First-principles data

PBEsol run on ordered Zr₀.₅Ti₀.₅S₂ (P2₁/m), neutral native S interstitial, 24-site supercell, all Δμ = 0 relative to the elemental phases finished: E_f = 1.5 eV
r2SCAN run on SnGe (P3m1), neutral Sn vacancy (site 1 of 3), 24-atom cell, Ge-rich (remark: doubtful: it includes the strain energy of another functional's geometry) finished: E_f = 2.7 eV
PET-OMat-S (machine-learned potential) run on LiFeP (P4/nmm), neutral Fe vacancy, 24-atom cell, from the pure elements finished: E_f = 1.6 eV
PET-OMat-S+D3(BJ) (machine-learned potential) run on ordered Mg₀.₅Zn₀.₅Se (P3m1), neutral missing Mg atom, 36-site supercell, all Δμ = 0 relative to the elemental phases finished: E_f = 4.5 eV
PBE run on Al₄GaP₄As (Cm), neutral missing Al atom (site 4 of 4), 30-site supercell, all Δμ = 0 relative to the elemental phases finished: E_f = 4.8 eV
PET-OMat-S (machine-learned potential) run on GaAlN2 (P3m1), neutral Al vacancy, 36-atom cell, from the pure elements finished: E_f = 9.2 eV
PBEsol run on ordered Hf₀.₇₅Zr₀.₂₅O₂ (Pmm2), neutral missing Hf atom (site 1 of 2), 24-site supercell, all Δμ = 0 relative to the elemental phases finished: E_f = 17.1 eV
PET-OMat-S (machine-learned potential) run on VZr (Pm-3m), neutral Zr-on-V antisite, 32-atom cell, Zr-rich finished: E_f = 0.4 eV
PET-OMat-S (machine-learned potential) run on L21 AlFeCo₂, neutral Co antisite on the Al site, 32-site supercell, all Δμ = 0 relative to the elemental phases finished: E_f = 1.7 eV
PET-OMat-S (machine-learned potential) run on InAlP2 (P3m1), neutral In vacancy (site 1 of 2), 32-atom cell, from the pure elements finished: E_f = 3.8 eV
PBEsol run on ScAlO3 (R3c), neutral O vacancy, 70-atom cell, from the pure elements finished: E_f = 6.6 eV
r2SCAN run on SnC (P63mc), neutral Sn interstitial, 36-atom cell, Sn-rich finished: E_f = 8.2 eV
LDA run on orthorhombic FeS₂, neutral H in an interstitial position, sulfur-rich, 24 atoms/cell (remark: doubtful: it includes the strain energy of another functional's geometry) finished: E_f = 1.3 eV
SCAN run on Al₂Ti (I4₁/amd), neutral Ti antisite on the Al site (next to 8 Al and 4 Ti), aluminum-rich, 24 atoms/cell (remark: doubtful: it includes the strain energy of another functional's geometry) finished: E_f = 1.9 eV
SevenNet-0 (machine-learned potential) run on TiN, neutral missing N atom, titanium-rich, 32 atoms/cell finished: E_f = -0.9 eV
PBE run on ilmenite-type SnMgO₃ (R3̄), neutral missing Mg atom, 40-site supercell, all Δμ = 0 relative to the elemental phases (remark: doubtful: it includes the strain energy of another functional's geometry) finished: E_f = 9.4 eV